Simulation summary

According to r2SCAN, LaZn2Sn2 in I4/mmm has a number of electrons in occupied 5s states per Sn atom of 1.6, a barycentre of the filled part of the Sn 5s band referenced to the Fermi energy of -7.59 eV, a number of electrons in occupied 5p states per Sn atom of 3.1 and a barycentre of the filled part of the Sn 5p band referenced to the Fermi energy of -3.33 eV.
At the r2SCAN level, Cu2 In1 La3 in P4/mmm shows a number of electrons in occupied 5s states per In atom of 1.2, a barycentre of the filled part of the In 5s band referenced to the Fermi energy of -5.29 eV, a number of electrons in occupied 5p states per In atom of 1.9 and a barycentre of the filled part of the In 5p band referenced to the Fermi energy of -1.47 eV.
According to r2SCAN, Sm2TiO5 in Pnma has a number of electrons in occupied 5d states per Sm atom of 1.2, a centroid of the occupied Sm 5d PDOS (E_VBM = 0) of -2.30 eV, a number of electrons in occupied 3d states per Ti atom of 2.0, a centroid of the occupied Ti 3d PDOS (E_VBM = 0) of -2.87 eV, a number of electrons in occupied 2p states per O atom of 4.9 and a centroid of the occupied O 2p PDOS (E_VBM = 0) of -1.81 eV.
According to r2SCAN, As4 Co3 Cr1 in Pm has a number of electrons in occupied 3d states per Cr atom of 5.1, a barycentre of the filled part of the Cr 3d band referenced to the Fermi energy of -2.38 eV, a number of electrons in occupied 3d states per Co atom of 7.9, a barycentre of the filled part of the Co 3d band referenced to the Fermi energy of -2.05 eV, a number of electrons in occupied 4s states per As atom of 1.7 and a barycentre of the filled part of the As 4s band referenced to the Fermi energy of -11.84 eV.
At the r2SCAN+rVV10 level, C9H7NOS2 in P2_1/c shows a number of electrons in occupied 2p states per N atom of 3.3, a centroid of the occupied N 2p PDOS (E_VBM = 0) of -6.64 eV, a number of electrons in occupied 3p states per S atom of 4.0 and a centroid of the occupied S 3p PDOS (E_VBM = 0) of -2.20 eV.
At the r2SCAN+rVV10 level, Bi4 Cu1 Ni2 in Cmcm shows a number of electrons in occupied 3d states per Ni atom of 8.9, a barycentre of the filled part of the Ni 3d band referenced to the Fermi energy of -2.13 eV, a number of electrons in occupied 3d states per Cu atom of 9.8, a barycentre of the filled part of the Cu 3d band referenced to the Fermi energy of -2.81 eV, a number of electrons in occupied 6s states per Bi atom of 1.9 and a barycentre of the filled part of the Bi 6s band referenced to the Fermi energy of -11.09 eV.
At the r2SCAN level, Tb2AlGe3 in Pnma shows a number of electrons in occupied 5d states per Tb atom of 2.2, a barycentre of the filled part of the Tb 5d band referenced to the Fermi energy of -2.81 eV, a number of electrons in occupied 3p states per Al atom of 1.9, a barycentre of the filled part of the Al 3p band referenced to the Fermi energy of -4.76 eV, a number of electrons in occupied 4s states per Ge atom of 1.3 and a barycentre of the filled part of the Ge 4s band referenced to the Fermi energy of -8.93 eV.
At the r2SCAN level, Cu2 La1 Ni1 in R3m shows a number of electrons in occupied 3d states per Cu atom of 9.7 and a barycentre of the filled part of the Cu 3d band referenced to the Fermi energy of -3.21 eV.
At the r2SCAN level, Au5 Ga1 Pd2 in Pbam shows a number of electrons in occupied 4p states per Ga atom of 2.2 and a barycentre of the filled part of the Ga 4p band referenced to the Fermi energy of -4.31 eV.
According to r2SCAN, Ge2 Pt7 Y3 in Cmmm has a number of electrons in occupied 4p states per Ge atom of 2.9 and a barycentre of the filled part of the Ge 4p band referenced to the Fermi energy of -4.52 eV.
At the r2SCAN+rVV10 level, C5H10ClN3 in P21/c shows a number of electrons in occupied 2p states per C atom of 2.8, a centroid of the occupied C 2p PDOS (E_VBM = 0) of -5.19 eV, a number of electrons in occupied 1s states per H atom of 0.6, a centroid of the occupied H 1s PDOS (E_VBM = 0) of -6.44 eV, a number of electrons in occupied 2p states per N atom of 3.7 and a centroid of the occupied N 2p PDOS (E_VBM = 0) of -5.82 eV.
According to r2SCAN, In1 Sc3 Zr2 in Pmc2_1 has a number of electrons in occupied 3d states per Sc atom of 1.8, a barycentre of the filled part of the Sc 3d band referenced to the Fermi energy of -1.05 eV, a number of electrons in occupied 4d states per Zr atom of 3.2, a barycentre of the filled part of the Zr 4d band referenced to the Fermi energy of -1.12 eV, a number of electrons in occupied 5s states per In atom of 1.2 and a barycentre of the filled part of the In 5s band referenced to the Fermi energy of -5.73 eV.